Simulation summary

Compound	Space group	Case	Functional	Remark	Result	measured
CdPb2S3	I4/mmm, No. 139	(110)-plane biaxial strain: +0.5%	HSE06	-	calculated lowest direct band-gap energy E_dir 1.554 eV; energy relative to the unstrained structure 0.394 meV per atom; mean in-plane stress σ∥ (positive = tensile) 0.513 GPa	-
Hg3MgSeTe3	R3m, No. 160	-	PET-MAD-S 1.6+D3(BJ) (machine-learned potential)	-	V/N 32.7 A^3/atom	-
cadmium germanium nitride	R-3m, No. 166	-	PET-OMat-S (machine-learned potential)	-	E_form 0.69 eV/atom	-
HfTe6TiV	P3m1, No. 156	-	r2SCAN+rVV10	-	magnetization M 0.14 Bohr magnetons per atom	-
BaNb2O6Sr	P4/mmm, No. 123	-	r2SCAN	-	density 6.247 g/cc; mean nearest-neighbour distance 2.193 Å; cell length a 4.069 Å; cell parameter along the c axis 8.135 Å; average distance from the Nb site to its 6 nearest neighbors 2.034 Å	-
PdNi7	P-6m2	-	HSE06	doubtful: the cell isn't fully relaxed	calculated VBM–CBM gap 0.00 eV	-
Mg3S2Se	Cm, No. 8	-	r2SCAN	-	calculated VBM–CBM gap 3.66 eV	-
AlAsB2N2	P3m1, No. 156	-	OFR2	-	reflectivity at 589 nm 22.30 %; real refractive index (589 nm) 2.788; 589 nm extinction coefficient 0.046; real refractive index (193 nm) 3.275; 193 nm extinction coefficient 1.583	-
Ba2O3Zn	P-3m1, No. 164	-	r2SCAN	-	calculated VBM–CBM gap 2.38 eV	-
UNiGa	P-62m	-	LDA	-	magnetization M 0.54 Bohr magnetons per atom	saturation moment per atom = 0.433 μB (single crystal, along c)
Co3Mo2Ni3	P-6m2, No. 187	-	r2SCAN	-	V/N 11.4 A^3/atom	-
Ir4NbRu2Ta	Pmm2, No. 25	lattice parameters set to TaNbRu2Co4 values	PBEsol	-	density of electronic states g(E) within roughly 0.2 eV on either side of the Fermi level 0.529 states/eV per atom	-
InO6Sr2W	Fm-3m, No. 225	-	PBEsol	-	modulus of rigidity (Hill average) 61.97 GPa; polycrystalline Young's modulus (Hill) 165.2 GPa; elastic stiffness coefficient c11 291.1 GPa; elastic stiffness coefficient c12 101.1 GPa; elastic stiffness coefficient c44 46.25 GPa; ν_VRH 0.333	-
Mg2Ir2Ga3	C2/m	+1.2% biaxial strain in the (001) plane	PBEsol	doubtful	energy relative to the unstrained structure 1.859 meV per atom	-
InAl7As7P	Cm	-	r2SCAN	-	cell length a 13.38 Å; b 4.029 Å; cell parameter along the c axis 13.96 Å; density 3.849 g/cc; mean nearest-neighbour distance 2.445 Å; angle β between the conventional lattice vectors a and c 100.0 °	-
HfPt6Y	Cmmm, No. 65	Cmmm atomic arrangement	MACE-MPA-0 (machine-learned potential)	-	E_form -1.06 eV/atom	-